First-principles data

At the r²SCAN on r²SCAN+rVV10 geometries level, a surface Al atom (bonded to 3 O, and to 2 F of the adsorbate; 0.9 Å below the adsorbate-free surface's top heavy atom) beside reacted XeF2 (split into Xe (with no bond to the surface) and 2 × F (on Al)) on a-Al2O3 functionalized with OH at 7.2 groups/nm² (surface coverage 0.90 nm⁻²) (remark: one small patch, and a learned potential made the glass; the surface is metastable, as it has a lower form; other products may be lower) shows an Al Bader charge (ground state) of 2.52 e and a Q_Bader of Al (final state, incl. core-hole charge) of 2.98 e.
At the r²SCAN on r²SCAN+rVV10 geometries level, a surface Al atom (bonded to 6 Ni and 2 Al, and to Cl of the adsorbate; 0.2 Å above the adsorbate-free surface's top heavy atom; one of 2 alike) beside intact adsorbed GaCl3 on pristine NiAl (110) facet (surface coverage 1.08 nm⁻²) (remark: at best metastable, as a reacted form is lower) shows an Al Bader charge (ground state) of 1.75 e and a Q_Bader of Al (final state, incl. core-hole charge) of 0.34 e.
According to r²SCAN on r²SCAN+rVV10 geometries, a surface Al atom (bonded to 3 N, and to Cl of the adsorbate; 0.1 Å above the adsorbate-free surface's top heavy atom) beside reacted BCl3 (split into BCl2 (on Al and N) and Cl (on Al)) on pristine AlN (10-10) facet (surface coverage 1.08 nm⁻²) (remark: other products may be lower) has an Al Bader charge (ground state) of 2.40 e and a Q_Bader of Al (final state, incl. core-hole charge) of 2.66 e.
According to r²SCAN on r²SCAN+rVV10 geometries, an Al atom (bonded to 3 C, and to O of the surface) of intact adsorbed AlMe3 on α-cristobalite SiO2(101) surface with 4.9 single silanol groups per nm² (surface coverage 0.61 nm⁻²) has an Al Bader charge (ground state) of 2.31 e, a Q_Bader of Al (final state, incl. core-hole charge) of 2.39 e and a gain in QTAIM electron population of the adsorbate due to the core hole (exaggerates the charge transfer) of 0.12.
At the r²SCAN on r²SCAN+rVV10 geometries level, a surface Al atom (bonded to 6 Ru and 3 Al, and to O of the adsorbate; level with the adsorbate-free surface's top heavy atom; one of 2 alike) beside intact adsorbed acetone on pristine RuAl (110) facet (surface coverage 1.00 nm⁻²) shows an Al Bader charge (ground state) of 1.86 e and a Q_Bader of Al (final state, incl. core-hole charge) of 0.64 e.
At the DFT-r2SCAN level, an Al atom occupying a Si lattice site neighboring an O monovacancy (AlSi–VO) in sinoite (disilicon dinitride oxide) (charge +1, atom: Al with 3 N at 1.75 to 1.76 Å, part of the defect) (remark: the vacancy's electrons may be shared out unevenly) shows a net Bader charge on Al in the ground state of 2.37 e.